Calculated properties

MgSiO₃ ilmenite, In_Si center, site fraction 1/8 / DFT-PBEsol / substitutional energy 6.8 eV
YAuSi in P6̄m2, No. 187, (112̄0) surface, 4.3 Å thin film / DFT-PBEsol / electronic DOS in a window of about ±0.2 eV centered on the Fermi energy 0.978 states/eV per atom
Hg6SeSTe4 in Cm / PET-MAD-S 1.6 (machine-learned potential) / Voigt–Reuss–Hill shear modulus 12.55 GPa / Hill Young's modulus E_H 34.21 GPa / highest zone-center phonon frequency of the computed cell 228.7 cm⁻¹ / enthalpy of mixing ΔH_mix from the Cm end members Hg₃SeTe₂ and Hg₃STe₂ 0.542 meV/atom / VRH Poisson's ratio 0.363 / isotropic aggregate V_P 2.757 km/s
CaMnFeGe2 in I-4m2 / DFT-PBEsol / volume per atom 16 Å3/atom
CdO in P6₃/mmc, No. 194, (101̄0) surface, 10.0 Å thin film / hybrid DFT (HSE06) / calculated band gap E_g 1.5 eV; vs measured: bulk CdO (Fm-3m): optical gap = 2.5 eV
Fe2C in Pbcm, (010) surface, 7.3 Å film / DFT-PBEsol / electronic DOS in a window of about ±0.2 eV centered on the Fermi energy 0.897 states/eV per atom / spin polarization around the Fermi energy -35.23 % / largest local spin magnetic moment μ_spin 2.495 Bohr magnetons
Mg₃Pd₄Sb in R3̄m, No. 166, Bi_Sb center, site fraction 1/4 / PET-MAD-S 1.6 (machine-learned potential) / substitutional energy 0.8 eV
La5NiTe2 in Pbam / hybrid DFT (HSE06) / calculated band gap E_g 0.0 eV
WMoNi₂ in P4/mmm, No. 123, Fe_W center, site fraction 1/8 / DFT (r2SCAN) / electronic DOS in a window of about ±0.4 eV centered on the Fermi energy 0.900 states/eV per atom / spin polarization around the Fermi energy -2.00 % / largest local spin magnetic moment μ_spin 2.957 Bohr magnetons
HfNb2Mo8 in C2/m, (110) surface, 9.3 Å film / DFT (r2SCAN) / calculated band gap E_g 0.0 eV
Ba₄H₄Se₄I₃Br in Cm, No. 8 / PET-OMat-S (machine-learned potential) / B_0 14 GPa
Sc₃Ga in Pm3̄m, No. 221 / DFT (r2SCAN) / volume per atom 21 Å3/atom
β-USi2 in P6/mmm, (11-20) surface, 8.0 Å film / hybrid DFT (HSE06) (remark: doubtful) / E_vac − E_F 3.8 eV; vs measured: USi2 (phase not stated): work function = 3 eV (thermionic emission)
InGa₄N₅ in Cm, No. 8, neutral V_Ga center (site 3 of 4), 30-atom supercell / DFT (r2SCAN) / average outward movement of the atoms coordinating the defect site 0.227 Å / largest displacement of a host atom 0.250 Å
Ta₄W₅Mo in P4/mmm, No. 123 / DFT-PBEsol (remark: without LO-TO splitting) / ω_max(Γ) 254 cm⁻¹
UIrSn in P-62m, (10-10) surface, 18.9 Å film / DFT (LDA) / magnetic moment per atom 0.7 μB/atom
Rb2Ag2ZrSe2Te2 in C2, Cs substituting for Rb, 1 in 8 / hybrid DFT (HSE06) / substitutional energy -0.1 eV
rock-salt GaTe in Fm3̄m, No. 225, (1 1 0) surface, 10.2 Å thin film / DFT (LDA) / E_vac − E_F 4.8 eV
Pt₂S₃Se, neutral S_Se center in a sheet, 36-atom supercell / DFT (LDA) (remark: doubtful) / valence band maximum below the vacuum level 6.3 eV
SiGe in P2₁/m, No. 11 / DFT-PBEsol / calculated largest energy gap near the Fermi level 0.411 eV / calculated energy gap between occupied and unoccupied states 0.411 eV; vs measured: Si0.5Ge0.5 (alloy, amorphous): optical gap = 1.43 eV (film, hydrogenated a-Si,Ge:H, about 50 at.% Ge, magnetron sputtered, Tauc plot)
Cs₄RhO₄ in I4/m, No. 87, (1 0 0) surface, 17.2 Å thin film / WC (remark: not the ground state) / calculated band gap E_g 0.4 eV
Cd₂HgS₂Se in Imm2, No. 44, (0 1 0) surface, 8.4 Å thin film / rev-vdW-DF2 / valence band maximum below the vacuum level 5.7 eV
Cs₂TcBr₄I₂ in I4/mmm, No. 139, (1 0 1) surface, 12.4 Å thin film / r2SCAN+SOC / electronic DOS in a window of about ±0.2 eV centered on the Fermi energy 1.318 states/eV per atom
Mn3Ir in Pm-3m, (111) surface, 4.1 Å film / PBEsol+SOC / specific surface energy 2.6 J/m^2